Calculated properties

formula & symmetry & case & functional & remark & result \\
\hline
Mg$_{2}$HgZnS$_{4}$ & I$\bar{4}$2m & $\mathrm{La_{Hg}}$, optimal growth conditions for forming the defect & r2SCAN with HSE06 band edges & further charges may be stable & formation energy with Fermi level at valence band top (charge +1) -0.17 eV; formation energy with Fermi level at valence band top (charge -1) 5.38 eV \\
monoclinic ZrO$_{2}$ & P2$_{1}$/c & $\mathrm{Ca_{Zr}}$-$\mathrm{Ga_{Zr}}$ complex & HSE06 & the host may rearrange around Ca_Zr–Ga_Zr(+1); a lower state of Ca_Zr–Ga_Zr(+1) may be missing; the host may rearrange around Ca_Zr(0); the host may rearrange around Ga_Zr(+1) & binding energy (positive if they attract) (Ca_Zr(0) + Ga_Zr(+1) → Ca_Zr–Ga_Zr(+1)) 1.20 eV \\
Pb$_{2}$HgCrO$_{6}$ (011) surface & P$\bar{1}$ & terminated by Pb (out of PbO), with O (out of PbO) and Hg beneath, from the bulk band edges & r2SCAN+rVV10 & - & electron affinity 3.35 eV \\
RbLuO$_{2}$ & R$\bar{3}$m & $\mathrm{Va_{O}}$ & r2SCAN with HSE06 band edges & further charges may be stable & unpaired electrons (charge +2) 0.00; unpaired electrons (charge +1) 1; unpaired electrons (charge 0) 0.00 \\
Ti2Ni2AlBi & I-42d & point defect Va_{Bi} & r2SCAN with HSE06 band edges & - & transition level above valence band (+1/0) 0.46 eV; transition level below conduction band (+1/0) 0.20 eV \\
Rb2GeS3 & C2/m & S on Ge's site & r2SCAN+rVV10 with HSE06 band edges & - & transition level above valence band (+2/+1) 0.07 eV; transition level below conduction band (+2/+1) 3.32 eV; transition level above valence band (+1/0) 0.50 eV; transition level below conduction band (+1/0) 2.89 eV; transition level above valence band (0/-1) 2.15 eV; transition level below conduction band (0/-1) 1.24 eV \\
YBiOS$_{2}$ & P4/nmm & - & r2SCAN+rVV10 & - & formation energy -1.96 eV/atom \\
B1 ZnSe (110) surface & - & ZnSe-terminated, with ZnSe beneath & r2SCAN & - & outer atoms move out from slab middle (Zn) -0.24 Å; outer atoms move out from slab middle (Se) 0.12 Å \\